First-principles data

Within PET-MAD-S 1.6+D3(BJ) (machine-learned potential), trigonal Fr3HI2 [P-3m1, no. 164] is found to have a bulk modulus K of 8 GPa.
Within PET-OMat-S (machine-learned potential), monoclinic Al4AsP3S8Se8 [C2, no. 5] is found to have a bulk modulus K of 18 GPa.